{"compound": "SnGeO4", "space_group": "I41/a", "system": "(001) surface, 8.0 Å film", "method": "MS2", "remark": "doubtful: it includes the strain energy of another functional's geometry", "surface energy [J/m²]": 0.87}
{"compound": "tungsten molybdenum silicide W₂MoSi₆", "space_group": "Fmmm", "system": "(100)-oriented surface, 6.8 Å film", "method": "PET-OMat-S (machine-learned potential)", "surface energy [J/m²]": 2.06}
{"compound": "omega-Zr", "space_group": "P6/mmm", "system": "(0001) surface, 14.7 Å film", "method": "PBE", "surface energy [J/m²]": 2.01, "expt.": "Zr (α (hcp), P63/mmc): mean surface energy 1.9 J/m²"}
{"compound": "HfNiGe2", "space_group": "Pmn21", "system": "(100) surface, 5.8 Å film", "method": "PBE", "remark": "doubtful: it includes the strain energy of another functional's geometry", "surface energy [J/m²]": 1.13}
{"compound": "cubic BP(110) surface", "system": "16.0 Å film", "method": "PET-OMat-S (machine-learned potential)", "surface energy [J/m²]": 1.92}
{"compound": "aluminum nitride AlN", "space_group": "F-43m", "system": "(110)-oriented surface, 15.6 Å film", "method": "PBE", "surface energy [J/m²]": 2.22}
{"compound": "wurtzite SZn(11-20) surface", "space_group": "P6₃mc", "system": "3.8 Å film", "method": "PET-OMAD-S+D3(BJ) (machine-learned potential)", "surface energy [J/m²]": 0.66}
{"compound": "Ag(11-20) surface", "space_group": "R-3m", "system": "8.6 Å film", "method": "CHGNet 0.3.0 (machine-learned potential)", "surface energy [J/m²]": 0.62, "expt.": "Ag (Fm-3m): mean surface energy 1.14 J/m²"}
{"compound": "CuPt-type In₀.₅Ga₀.₅As(11-20) surface", "system": "8.4 Å film", "method": "PBE", "surface energy [J/m²]": 0.44}
{"compound": "Al2CO", "space_group": "Ima2", "system": "(100) surface, 7.9 Å film", "method": "r2SCAN", "remark": "doubtful: it includes the strain energy of another functional's geometry", "surface energy [J/m²]": 1.68}
{"compound": "hcp Fe(0001) surface", "space_group": "P6₃/mmc", "system": "9.6 Å film", "method": "PBEsol", "remark": "doubtful", "surface energy [J/m²]": 3.34, "expt.": "Fe (phase not stated): mean surface energy 2 J/m² (high temperature, creep of wires)"}
{"compound": "ordered Ta₀.₅Nb₀.₅C(010) surface", "space_group": "C2/m", "system": "9.5 Å film", "method": "PET-OMat-S (machine-learned potential)", "surface energy [J/m²]": 2.81}
{"compound": "Ti", "space_group": "Fm-3m", "system": "(110) surface, 12.9 Å film", "method": "spline MEAM (force field)", "surface energy [J/m²]": 1.67, "expt.": "Ti (phase not stated): mean surface energy 1.7 J/m² (high temperature, printed temperature unit doubtful)"}
{"compound": "baddeleyite (O₂Zr)", "system": "(010)-oriented surface, 10.4 Å film", "method": "LDA", "remark": "doubtful: the cell's symmetry or starting geometry may have kept it from a lower structure", "surface energy [J/m²]": 2.81, "expt.": "O2Zr (monoclinic, P21/c): mean surface energy 3.4 J/m² (surface enthalpy, anhydrous surface, averaged over facets, calorimetry on nanoparticles)"}
{"compound": "alpha-PtTi(100) surface", "system": "6.9 Å film", "method": "WC", "remark": "doubtful: it includes the strain energy of another functional's geometry", "surface energy [J/m²]": 2.11}
{"compound": "barium cobalt arsenide BaCo₂As₂", "space_group": "I4/mmm", "system": "(101)-oriented surface, 11.1 Å film", "method": "PBEsol", "surface energy [J/m²]": 1.04}
{"compound": "lanthanum osmium silicide LaOs₂Si₂", "space_group": "I4/mmm", "system": "(100)-oriented surface, 6.3 Å film", "method": "WC", "remark": "doubtful: it includes the strain energy of another functional's geometry", "surface energy [J/m²]": 2.45}
{"compound": "hafnium tantalum carbide HfTa₂C₃", "space_group": "Immm", "system": "(001)-oriented surface, 19.2 Å film", "method": "PET-MAD-S 1.6 (machine-learned potential)", "surface energy [J/m²]": 3.87}
{"compound": "niobium tungsten chromium nitride Nb₂WCrN₂", "space_group": "P4mm", "system": "(110)-oriented surface, 4.3 Å film", "method": "optB88-vdW", "remark": "doubtful: it includes the strain energy of another functional's geometry", "surface energy [J/m²]": 2.45}
{"compound": "zincblende BN(110) surface", "system": "6.4 Å film", "method": "RPBE", "remark": "doubtful: it includes the strain energy of another functional's geometry", "surface energy [J/m²]": 2.51}
{"compound": "bcc Ta(110) surface", "system": "20.9 Å film", "method": "EAM (force field)", "surface energy [J/m²]": 1.76, "expt.": "Ta (bcc, Im-3m): mean surface energy 2.8 J/m²"}
{"compound": "TlNaF2", "space_group": "R-3m", "system": "(11-20) surface, 7.0 Å film", "method": "PBE", "remark": "doubtful: it includes the strain energy of another functional's geometry", "surface energy [J/m²]": 0.15}
{"compound": "ordered GaAs₀.₇₅Sb₀.₂₅(010) surface", "space_group": "Cm", "system": "4.1 Å film", "method": "PBEsol", "surface energy [J/m²]": 0.48}
{"compound": "CuZn intermetallic", "space_group": "R-3m", "system": "(10-10)-oriented surface, 3.8 Å film", "method": "WC", "remark": "doubtful: it includes the strain energy of another functional's geometry", "surface energy [J/m²]": 1.75}
{"compound": "AlBNP(11-20) surface", "space_group": "P3m1", "system": "9.5 Å film", "method": "PBE", "surface energy [J/m²]": 1.22}
{"compound": "Li₂MgTl intermetallic", "space_group": "Fm-3m", "system": "(110)-oriented surface, 9.4 Å film", "method": "PBEsol", "surface energy [J/m²]": 0.66}
{"compound": "As₂Ga₂InP(100) surface", "space_group": "Imm2", "system": "6.1 Å film", "method": "PBEsol", "surface energy [J/m²]": 0.71}
{"compound": "niobium titanium oxide NbTiO₄", "space_group": "Cmmm", "system": "(100)-oriented surface, 13.2 Å film", "method": "PBEsol", "surface energy [J/m²]": 0.74}
{"compound": "GaAlO3", "space_group": "R3c", "system": "(11-20) surface, 9.9 Å film", "method": "PBE+D3", "remark": "doubtful: it includes the strain energy of another functional's geometry", "surface energy [J/m²]": 2.04}
{"compound": "zirconium titanium cobalt silicide ZrTiCoSi₂", "space_group": "I-4m2", "system": "(100)-oriented surface, 3.8 Å film", "method": "PET-OMat-S (machine-learned potential)", "surface energy [J/m²]": 1.72}
{"compound": "hcp Al", "space_group": "P63/mmc", "system": "(0001) surface, 4.7 Å film", "method": "PBE", "surface energy [J/m²]": 0.76, "expt.": "Al (fcc, Fm-3m): mean surface energy 1.14 J/m²"}
{"compound": "C₂HfSi(11-20) surface", "space_group": "R3m", "system": "9.9 Å film", "method": "RPBE", "remark": "doubtful: it includes the strain energy of another functional's geometry", "surface energy [J/m²]": 1.13}